Calculated properties

formula & case & method & remark & result \\
\hline
clean Si(100)-p(2×2) buckled-dimer surface after addition of 3.4 Br atoms per nm² & recoil ejection of Br from the surface, 4.746 eV primary knock-on atom Br in the topmost position, 1 Br–Si bond to the slab, directed along the normal toward vacuum, 1.18 nm² cell, 0 K, one simulation & r2SCAN molecular dynamics & - & PE gain (t = 16.28 fs) 0.78 eV; PE gain (t = 35.22 fs) 1.78 eV; PE gain (t = 58.12 fs) 2.79 eV; PE gain (t = 85.95 fs) 3.48 eV; PE gain (t = 121.72 fs) 3.83 eV; PE gain (t = 169.41 fs) 3.88 eV \\
clean monoclinic HfO₂(1̄11) surface & one impact of a neutral 5 eV Cl atom, normally incident, aimed 0.80 Å from O at depth 1.2 Å and 1.59 Å from Hf at depth 1.2 Å, substrate temperature 0 K, depths relative to the highest substrate atom, negative above it & r2SCAN molecular dynamics & the total energy wasn't well conserved; one trajectory, not a mean & PE gain (t = 83.7 fs) 1.84 eV; PE gain (t = 104.7 fs) 1.84 eV; PE gain (t = 146.4 fs) 1.26 eV; PE gain (t = 211.6 fs) 1.37 eV; PE gain (t = 322.6 fs) 1.92 eV; PE gain (t = 406.6 fs) 1.34 eV \\
9.7 nm⁻² geminal-silanol α-quartz SiO₂(0001) modified by 4.2 nm⁻² HCl & recoil ejection of Cl from the surface, kick along the outward normal to the Cl atom, which has no covalent bonds to the surface and lies 1.03 Å below the highest atom, 1.44 nm² cell at 0 K, one trajectory after a recoil of 2.07 eV & r2SCAN molecular dynamics & may be off, as the trajectory didn't conserve energy well & PE gain (t = 16.3 fs) 0.24 eV; PE gain (t = 32.8 fs) 0.52 eV; PE gain (t = 52.3 fs) 0.79 eV; PE gain (t = 73.3 fs) 0.93 eV; PE gain (t = 98.8 fs) 1.03 eV; PE gain (t = 125.8 fs) 1.02 eV \\
hydroxylated MgO(111), with 13.1 bridging OH per nm² & recoil ejection of Mg from the surface, Mg sitting 2.02 Å below the top atom, 6-fold coordinated to substrate O, one run after a 22.13 eV kick straight out along the normal, lateral cell area 0.91 nm², 0 K & r2SCAN molecular dynamics & - & PE gain (t = 33.73 fs) 11.28 eV; PE gain (t = 40.17 fs) 12.27 eV; PE gain (t = 48.38 fs) 13.67 eV; PE gain (t = 55.83 fs) 14.88 eV; PE gain (t = 66.33 fs) 16.44 eV; PE gain (t = 75.33 fs) 17.23 eV \\